DFT results

When orthorhombic MnFe2Ni3 in Pmmm (+0.75% biaxial strain in the (100) plane) is calculated with DFT-PBEsol, the average volume per atom is 10.8 Å3/atom.
We ran DFT (r2SCAN) on Cu3Au-type PtCu3 and found that its average volume per atom is 12.6 Å3/atom.
We ran rev-vdW-DF2 on hexagonal BeLa2Sb2Te in P-6m2 (at 1.5 GPa) and found that its average volume per atom is 36.7 Å3/atom.
When trigonal AuInSe2 in P3m1 is calculated with DFT-PBEsol, the average volume per atom is 27.5 Å3/atom.